Within transition-state theory on RPBE//r2SCAN+rVV10, the etch step (*Si)2SiF2 + HCl(g) → (*Si)SiClF2 + *SiH (HCl breaking the Si-Si back bond; once the site has reacted with 1 HF) on mono-H-terminated Si(111), one H per top-layer Si (in-plane supercell area: 1.15 nm2) (remark: r2SCAN+rVV10 missed its lab check on barriers) is found to have a log10 of the rate of passing over the activation barrier in s⁻¹ per available site, gas reactant at 1 Torr, 25 °C of -26.1, a log10 of the rate of passing over the activation barrier in s⁻¹ per available site, gas reactant at 1 Torr, 250 °C of -13.7 and a log10 of the rate of passing over the activation barrier in s⁻¹ per available site, gas reactant at 1 Torr, 600 °C of -7.1.